Calculated properties

[ωB97M-V/C-PCM//B3LYP-D4] reaction in which aqueous acid, as H3O⁺, hydrolyzes the Hf–N bond of a Hf(OH)3-NHHf(OH)3 cluster mimicking an oxidized hafnium nitride surface, hydrolysis in 1 M etchant with 3 extra explicit solvent waters (remark: this method missed its lab check; includes the metal's uptake of water; the metal may hold too few waters; forms with a further bridge, which can be much lower, were left out): complexation free energy at 25 °C (reactant complex minus separated reactants) = -203.0 kJ mol⁻¹, Gibbs free energy of the product complex relative to the separated reactants at 25 °C = -273.1 kJ mol⁻¹
[ωB97M-V/SMD//B3LYP-D4] the aqueous cleavage of the W-O bond of WO2(OH)-OWO2OH (a cluster model of WO3) by water (helped by NH3), 3 further explicit waters, etchant at 1 mol/L, hydrolysis (remark: this method missed its lab check; includes the metal's uptake of water; the metal may hold too few waters; forms with a further bridge, which can be much lower, were left out): complexation free energy at 25 °C (reactant complex minus separated reactants) = -81.9 kJ mol⁻¹, relative Gibbs free energy of the W–O cleavage TS at 25 °C (separated reactants = 0) = -26.8 kJ mol⁻¹, Gibbs free energy of the product complex relative to the separated reactants at 25 °C = -36.8 kJ mol⁻¹